Computed values

crystal  space group  case  theory  remark  calculated band gap [eV]
monoclinic ordered Sc0.5Ga0.5N  Cm  (010) surface, 8.4 Å film  HISS  -  3.2
Rh2FeGe  -  (100) slab, about 8 Å thick (on the ordered crystal's own axes), with Ru for the outermost Fe  HSE12  -  0.0
hexagonal BiSrNa  P-62m  -  PBEsol+D3(BJ)  -  0.2
hexagonal nickel carbide  P6_322  (11-20) surface, 4.5 Å film  HISS  -  0.0
Th2NAsO  P2/m  -  HSE06  -  1.2
monoclinic Ga2MgGeO6  C2/c  (110) surface, 12.9 Å film  HSE06  -  4.1
cubic Ba4O3  P-43m  -  evGW@r2SCAN  -  0.5
monoclinic SrBaNa2B2O6  Cm  -  GW (G0W0 from r2SCAN)  -  6.3
triclinic Nb3TaRu4C6  P1  -  HSEsol  -  0.0
BaAuO2  P63/mmc  -  HSE06  doubtful: a missing or small moment may come from starting with too little spin, or none  0.0
tetragonal PdIrLa2  P4/mmm  (110) surface, 10.1 Å film  HSE06  -  0.0
tetragonal La5As4S  I4/mmm  (110) surface, 9.1 Å film  TM  -  0.0
FePd2Cu  I4/mmm  -  LDA (VWN)  -  0.0
tetragonal AlAgMg6  I4/mmm  -  HSE06  -  0.0
orthorhombic ordered LaP0.2As0.8  Immm  (010) surface, 6.1 Å film  r2SCAN  -  0.4
orthorhombic Ga4PtY  Cmcm  (110) surface, 12.2 Å film  optB88-vdW  -  0.0
tetragonal ordered W0.5Mo0.5Ge2  P4/mmm  (110) surface, 7.0 Å film  HSEsol  -  0.0
VMn5Ga4  P4/mmm  -  LDA  -  0.0
TiPtO4  I41md  (110) surface, 13.8 Å film  vdW-DF2  -  0.4
Li2SOH2  Pmn21  -  AM05  doubtful: it relaxed to a cell whose proportions differ from the given one's by over 8%  3.3
SrRhCoSn2  P4/nmm  -  r2SCAN+rVV10  -  0.0
monoclinic Ni2Zr3Si4  C2/m  (010) surface, 7.8 Å film  HSE06  -  0.0
In2PdCa  -  (001) slab, about 8 Å thick, with Sn for the outermost In  r2SCAN  -  0.0
orthorhombic VGe3O8  Immm  -  PBEsol  -  0.4
tetragonal Ag3CuCa4Te4F4  I-42m  -  LAK  -  2.1
monoclinic Ga3PAs2  Cc  (010) surface, 17.8 Å film  HSE06  -  1.6
monoclinic AuPd3Cr  C2/c  (001) surface, 9.0 Å film  HSEsol  not the ground state  0.0
tetragonal Cu2LaP2  I4/mmm  (100) surface, 3.9 Å film  MVS  -  0.0
tetragonal AlMoNbTi  P4mm  (110) surface, 9.2 Å film  PBEsol  -  0.0
orthorhombic Al3Cu2NiHfSc2  Amm2  (010) surface, 17.9 Å film  HSE06  -  0.0
Cd5S3SeTe  Imm2  (010) surface, 8.5 Å film  r2SCAN+D3(BJ)-ATM  -  1.4
AgSb  P21/m  -  HSE06  -  0.0